First-principles data

Compound  System  Method  Remark  Result
substitutional P at the Ru site of the Σ5 (210)[001] symmetric tilt grain boundary in CsCl-type RuAl  substituted for the most compressed Ru atom, one solute atom per 1.19 nm² of grain boundary  r2SCAN  not checked against measurements  segregation energy from a substitutional site in bulk RuAl (negative if bound) 0.07 eV
Mo-for-Al substitution at the CSL interface of RuAl(110) and WC-type TaN(0001) (Ta-terminated)  1 solute per 1.51 nm², 6:10 surface unit cell match, twist angle 24.7°, TaN strain 1.6% and -0.5%  RPBE  not checked against measurements; an idealized interface, with no sites tried inside the TaN  segregation energy from a substitutional site in bulk RuAl (negative if bound) (most stable site) 0.06 eV
Si on the Al site at the coincidence interface between RuAl(110) and O-terminated α-quartz SiO2(0001)  1 solute per 1.26 nm², 10:6 surface unit cell match, twist angle 0°, SiO2 strain 1.1% and -1%  PBEsol  not checked against measurements; an idealized interface, with no sites tried inside the SiO2; the partner has distorted; the interface was relaxed in a higher electronic state  segregation energy from a substitutional site in bulk RuAl (negative if bound) (most stable site) 0.00 eV